First-principles data

Q: What does DD-RSH-CAM give for P on Se's site in rhombohedral Bi2Se3 in R-3m (on the 6c site with 3 Bi neighbours at a mean 2.85 Å)?
A: The distance from the P atom to its nearest neighbour, Se (charge +5) is 2.25 Å and the displacement of the P atom from the lattice site (charge +5) is 2.27 Å.